Simulation summary

PBE predicts that SnSiGe2 [Pmm2] has a volume of 26.0 Å³ per atom. r2SCAN gives HfNb2TiSi8 [Amm2] a density of states within about 0.4 eV of the Fermi level of 0.376 states/eV per atom. PBEsol predicts that ordered Ge0.5Si0.5O2 [No. 65] (uniaxial strain ε = +1% along [001]) has a longest distance from O to its first shell of neighbours of 1.921 Å and a mean transverse strain of -0.321 %. PET-MAD-S 1.6 (machine-learned potential) gives Ga2Al2B3As7 [I-4m2] a formation energy of -0.16 eV per atom. LDA predicts that Mg3Zn5O8 [Cm] (-0.75% biaxial strain in the (100) plane) has a calculated smallest direct gap of 1.385 eV. PET-OMat-S+D3(BJ) (machine-learned potential) gives ordered GaTe0.25Se0.75 [No. 156] (-0.5% (0001) biaxial strain) a volume of 25.6 Å³ per atom. PBE gives ordered Mg0.6Zn0.4O [No. 166] a formation energy of -2.15 eV per atom. r2SCANh predicts that wurtzite InN [P63mc] has a calculated smallest direct gap of 0.676 eV. In experiments on it, the band gap is 0.7 eV (300 K, direct). PBEsol predicts that In3P2As [No. 156] has a calculated smallest direct gap of 0.279 eV. PBEsol gives InAsO4 [No. 152] (+1.6% (0001) biaxial strain) an energy relative to the unstrained cell of 0.106 meV/atom and a mean in-plane stress, positive in tension of 0.540 GPa. LDA gives CdZnGa4O8 [F-43m] a mean electron effective mass of 0.23 electron masses. revPBE+SOC predicts that a two-dimensional structure of Sb2Se2Te (biaxial in-plane strain ε = +0.75%) has a calculated band gap of 0.52 eV.